Task: estimate the r2SCAN-L result for cubic CaSiF6 (Fm-3m).
Answer: average electron effective mass 0.64 m_0

Task: estimate the r2SCAN+SOC result for tetragonal AgAlSnS4 (I-4).
Answer: enthalpy of formation -0.73 eV atom⁻¹